Calculated properties

monoclinic CsSiTe3 [Cc, No. 9] by HSE06 → calculated band-gap energy 1.80 eV
CaSnF4 [P4/nmm] by HSE06+D3 → volume per atom 14.5 Å^3/atom
cristobalite-type BPO4 [I-4], gap: HSE06, wavelength: 589, thickness: 500 by r2SCAN with independent particles and HSE06's gap, where absorption reaches 1 per μm (remark: by direct transitions alone, 0.97 eV above the indirect gap) → absorption onset (α = 1 μm⁻¹) 10.48 eV
rhombohedral NaCoS2 [R-3m, No. 166] by DD-r2SCANH → lowest direct band-to-band transition energy minus band gap in DD-r2SCANH 0.46 eV